r2SCAN+rVV10 run on Sc2GeBr2 (R-3m) finished: Sc root mean square displacement (1D RMSD) at 0 K = 0.047 Å, Ge root mean square displacement (1D RMSD) at 0 K = 0.040 Å, Br root mean square displacement (1D RMSD) at 0 K = 0.046 Å
r2SCAN+rVV10 run on Rb2TlBi (P21/m) finished: average vibrational frequency of the rubidium atoms = 63 1/cm, average vibrational frequency of the thallium atoms = 54 1/cm, average vibrational frequency of the bismuth atoms = 58 1/cm
DFT (r2SCAN) run on Ba3P6O6N8 (P-3) finished: specific heat cv at 298 K = 0.441 kJ/(kg K)
DFT (r2SCAN) run on AlCr4S8 (F-43m), 300 K finished: cubic anharmonic force as a percentage of the harmonic force at classical thermal displacements = 18, percentage contribution of four-phonon processes to the scattering of heat-carrying phonons = 9, coherences' conductivity κC as a percentage of total lattice thermal conductivity = 3
DFT (r2SCAN) run on Sr2PtTiO6 (P21/c) finished: average vibrational frequency of the strontium atoms = 132 1/cm, average vibrational frequency of the platinum atoms = 204 1/cm, average vibrational frequency of the titanium atoms = 303 1/cm, average vibrational frequency of the oxygen atoms = 413 1/cm
HSE06 + spin-orbit coupling run on scheelite-type YVO4, conduction-band electrons finished: absolute Seebeck coefficient S(T = 900 K) at doping level N = 1e+18 cm⁻³ = -855 μV K⁻¹, absolute Seebeck coefficient S(T = 900 K) at doping level N = 1e+19 cm⁻³ = -657 μV K⁻¹, absolute Seebeck coefficient S(T = 900 K) at doping level N = 1e+20 cm⁻³ = -459 μV K⁻¹, absolute Seebeck coefficient S(T = 900 K) at doping level N = 1e+21 cm⁻³ = -261 μV K⁻¹
r2SCAN+U run on CsVF4 (P2/c), 300 K finished: cubic anharmonic force as a percentage of the harmonic force at classical thermal displacements = 22, percentage contribution of four-phonon processes to the scattering of heat-carrying phonons = 18, coherences' conductivity κC as a percentage of total lattice thermal conductivity = 27
DFT (r2SCAN) run on Na4IrO4 (I4/m) finished: first-neighbor distance r(Ir–O) = 1.91 Å, first-neighbor distance r(Na–O) = 2.27 Å
DFT (r2SCAN) run on TaTe3 (Cmcm) finished: temperature coefficient of resistivity at room temperature = 0.35 % per K, electrical resistivity at 77 K = 12 μΩ cm, electrical resistivity ρ at room temperature of a 8 nm wire oriented along the most favourable of the three axes = 37 μΩ cm, current-weighted electron mean free path at room temperature = 4.5 nm, Drude lifetime τD at room temperature = 8.4 fs, electronic heat conductivity λe at room temperature by the Wiedemann–Franz–Lorenz law = 12 W/(m K)
DFT (r2SCAN) run on marcasite-type CoTe2 finished: Co root mean square displacement (1D RMSD) at 0 K = 0.042 Å, Te root mean square displacement (1D RMSD) at 0 K = 0.035 Å
r2SCAN+U and HSE06 run on FeTiTaO6 (P42nm) (remark: signs depend on the cell's orientation) finished: piezoelectric strain tensor component d15 = 3.8 pC/N, piezoelectric strain tensor component d31 = 0.8 pC/N, piezoelectric strain tensor component d33 = -0.4 pC/N
DFT (r2SCAN) run on CaMgSi (Pnma) finished: Ca root mean square displacement (1D RMSD) at 298 K = 0.097 Å, Mg root mean square displacement (1D RMSD) at 298 K = 0.096 Å, Si root mean square displacement (1D RMSD) at 298 K = 0.088 Å
r2SCAN + spin-orbit coupling run on Mg3Hg2Se5 (I-4m2), free holes (remark: The undoped crystal's own electrons and holes change the coefficient by 10 μV/K or more up to 10¹⁸ per cm³ at 900 K, and the second set's often at heavier doping and lower temperature too. Those values hang on the gap, and on giving electrons and holes the same relaxation time. r2SCAN usually makes a gap too narrow. HSE06 gives these bands a gap of 1.35 eV) finished: largest ratio of power factor to scattering time at room temperature = 9.0 ×10¹⁰ W/(m K² s), largest ratio of power factor to scattering time at 600 K = 21 ×10¹⁰ W/(m K² s), largest ratio of power factor to scattering time at 900 K = 31 ×10¹⁰ W/(m K² s)
DFT (r2SCAN) run on Pt2In3 (P-3m1) finished: average vibrational frequency of the platinum atoms = 88 1/cm, average vibrational frequency of the indium atoms = 123 1/cm
HSE06 + spin-orbit coupling run on SnS (P-1), conduction-band electrons finished: maximum power factor divided by relaxation time at room temperature with a Seebeck coefficient magnitude of at least 100 μV/K = 4.2 ×10¹⁰ W/(m K² s), maximum power factor divided by relaxation time at 600 K with a Seebeck coefficient magnitude of at least 100 μV/K = 14 ×10¹⁰ W/(m K² s), maximum power factor divided by relaxation time at 900 K with a Seebeck coefficient magnitude of at least 100 μV/K = 55 ×10¹⁰ W/(m K² s)
r2SCAN+U run on SnV3O8 (P1) finished: average vibrational frequency of the tin atoms = 203 1/cm, average vibrational frequency of the vanadium atoms = 317 1/cm, average vibrational frequency of the oxygen atoms = 456 1/cm